First-principles data

Crystal	Symmetry	System	Method	Remark	Result
Ag2Pt	I4/mmm, no. 139	-	DFT-PBEsol	-	calculated energy gap 0.00 eV
TaNi6Sb	Cmmm, no. 65	at the lattice parameters of Ni6BiSb	DFT-r2SCAN	-	average nearest-neighbor distance 2.622 Å; mean Ta-site bond distance (CN = 12) 2.635 Å
Ru2MoHf3	P4/mmm, no. 123	-	WC	-	calculated energy gap 0.00 eV
PtNiF6	R-3, no. 148	(10-10)-plane biaxial strain: +1.5%, cell clamped out of plane	r2SCAN+rVV10	-	maximum atom-resolved spin moment 1.735 Bohr magnetons; E_strained − E_unstrained 2.415 meV per atom; avg. in-plane stress (+ = tension) 2.159 GPa
BiCu2Tl	Pmmn, no. 59	-	DFT-r2SCAN	without LO-TO splitting	highest optical phonon frequency at Γ 189 cm^-1
Ca3SrCl8	Pm-3m, no. 221	-	DFT-r2SCAN	-	directionally averaged hole effective mass (harmonic mean) 0.989 mₑ
FeSb2	I4/mcm, no. 140	at the lattice parameters of FeBi2	DFT-HSE06	-	magnetic moment 1.04 μ_B/atom
N2SeS2O2	C2/c, no. 15	P = 1.5 GPa	rVV10	-	cell volume per atom 16.3 Å³/atom
Cd3BeSe4	I-42m, no. 121	-	r2SCAN+SOC	-	cell volume per atom 25.3 Å³/atom
hexagonal MoTe2	-	under +3.6% shear between [11-20] and [0001]	r2SCAN+rVV10	-	min. optical phonon freq. at Γ (imag. as negative) 20.54 cm^-1
Al3AuLa	I4mm, no. 107	-	optB88-vdW	-	DOS within ~0.2 eV of EF 0.270 states/eV per atom
GaCoFeTi	F-43m, no. 216	-	DFT (LDA)	-	cell volume per atom 11.5 Å³/atom
ZnScRbBr3Cl3	P1, no. 1	-	DFT-PBEsol	-	formation energy from the elements -1.71 eV per atom
Nb5Ti	Cmmm, no. 65	P = 10 GPa	HSE03	-	cell volume per atom 16.8 Å³/atom
Ca3SbIBr2	P4/mmm, no. 123	-	DFT-HSE06	-	elastic stiffness c13 10.99 GPa; elastic stiffness c33 75.17 GPa; elastic stiffness c44 15.05 GPa; Voigt-Reuss-Hill Poisson ratio ν_VRH 0.235; polycrystalline longitudinal elastic wave velocity vl 3.936 km s⁻¹; transverse sound velocity vt of the polycrystalline aggregate 2.316 km s⁻¹
Al3In3Sb2As4	P3m1, no. 156	-	rMS-RPBEl	-	formation energy from the elements -0.26 eV per atom